Calculated properties

We ran GGA-PBE on rutile germanium oxide [P42/mnm, No. 136] (remark: doubtful: it includes the strain energy of another functional's geometry) and found that its energy of formation is -1.59 eV/atom. Measurements on it find a formation enthalpy of -580.2 kJ/mol (crII, 298.15 K).

When ZrNi3 [Pm-3m, No. 221] (on the lattice of TiNi3) is calculated with GGA-PBEsol, the Poisson's ratio (Hill average) is 0.333, the longitudinal speed of sound in a polycrystal is 6.843 km/s, the transverse speed of sound in a polycrystal is 3.428 km/s and the elastic Debye temperature is 510.3 K.

When InGaSe2 [R3m, No. 160] (+3% uniaxial strain along [1-100]) is calculated with rev-vdW-DF2, the lowest optical phonon at the zone centre (negative if imaginary) is 43.72 cm⁻¹.

We ran PBE+U on Ca2MnO3F [P4/nmm] and found that its net moment is 0.57 μB/atom.

When CdCl2-type nickel dichloride [R-3m, No. 166] (+1% biaxial strain in the (0001) plane) is calculated with rev-vdW-DF2 (remark: without LO-TO splitting), the top optical phonon is 259 cm-1.

When TaMoCo4 [F-43m, No. 216] is calculated with GGA-PBEsol, the density is 11.87 g/cm³, the mean distance to the nearest neighbour is 2.464 Å, the lattice constant a is 6.596 Å and the mean distance from the Ta site to its 16 nearest neighbours is 2.765 Å.

We ran PET-OMAD-S (machine-learned potential) on cubic Laves phase lanthanum dialuminide and found that its shear modulus (Hill average) is 31.59 GPa, its Young's modulus (Hill average) is 80.93 GPa, its elastic constant C11 is 122.2 GPa, its elastic constant C12 is 31.24 GPa, its elastic constant C44 is 24.67 GPa and its Poisson's ratio (Hill average) is 0.281. In the lab, it shows a C11 of 144 GPa.

When CdSiN2 [P-6m2, No. 187] is calculated with GGA-PBE, the calculated band gap is 0.00 eV.

We ran r2SCAN+D3(BJ) on indium monoiodide [Cmcm, No. 63] and found that its mean electron mass is 0.25 m_e.

We ran PBE+D3(BJ) on SnSSe [C2/m, No. 12] and found that its lattice constant a is 13.47 Å, its lattice constant b is 3.759 Å, its lattice constant c is 6.492 Å, its density is 5.285 g/cm³, its mean distance to the nearest neighbour is 2.628 Å and its β of the conventional cell is 118.6 °.

When tetrataenite (NiFe) (+0.75% biaxial strain in the (001) plane) is calculated with AM05, the net moment is 1.63 μB/atom. Experimentally, unstrained Fe0.5Ni0.5 (alloy, Fm-3m) has a saturation moment per atom of 1.56 μB (single crystal, 300 K, disordered, volume magnetization).

When a 2D sheet of Bi2Te2Se is calculated with DFT-LDA, the electron affinity is 4.76 eV.

When SnSi3Ge4 [P-43m, No. 215] (-1% biaxial strain in the (001) plane) is calculated with GGA-PBEsol, the energy relative to the unstrained cell is 2.008 meV/atom and the mean in-plane stress, positive in tension is -1.333 GPa.

We ran r²SCAN on Pb2SnGe [P-4m2, No. 115] (-3% uniaxial strain along [110]) and found that its lattice constant a is 4.590 Å, its lattice constant c is 6.648 Å, its density is 7.187 g/cm³, its mean distance to the nearest neighbour is 2.804 Å, its shortest distance from Sn to its first shell of neighbours is 2.897 Å and its longest distance from Sn to its first shell of neighbours is 2.897 Å.

We ran SevenNet-0 (machine-learned potential) on PbCdSeTe [R3m] and found that its volume is 29.1 Å³/atom.

When Hg4SeTe3 [P-43m, No. 215] (-3.6% uniaxial strain along [111], other dimensions held) is calculated with SevenNet-0+D3(BJ) (machine-learned potential), the energy relative to the unstrained cell is -4.598 meV/atom and the uniaxial stress, positive in tension is -0.949 GPa.

When Fe7Ni [C2/m, No. 12] (+1% biaxial strain in the (001) plane) is calculated with PET-OMat-S (machine-learned potential), the energy relative to the unstrained cell is 2.277 meV/atom and the mean in-plane stress, positive in tension is 3.112 GPa.

When Cd4SnSiO8 [I-4, No. 82] (-1.5% uniaxial strain along [001]) is calculated with GGA-PBE, the energy relative to the unstrained cell is 0.583 meV/atom and the uniaxial stress, positive in tension is -0.803 GPa.

We ran TPSS on CeHf [R-3m] and found that its energy of formation is 0.20 eV/atom.

When In2Ga6Te3Se5 [P3m1] (+1.2% shear strain between [1-100] and [0001]) is calculated with HSE06@PBE, the calculated band gap is 1.06 eV.

When Fe3Pt2Pd3Cu4 [P2/m] is calculated with PET-OMat-S (machine-learned potential) (remark: not the ground state), the bulk modulus is 155 GPa.

When Zn8S5Se3 [P3m1, No. 156] (-1% biaxial strain in the (0001) plane) is calculated with r²SCAN, the volume is 20.4 Å³/atom.

We ran PBEsol+D3 on GaAlN2 [Pmn21] and found that its calculated smallest direct gap is 2.690 eV.

We ran rigid-ion Morse (force field) on Sr2TiSnO6 [Fm-3m, No. 225] (-1% biaxial strain in the (001) plane) and found that its volume is 12.6 Å³/atom.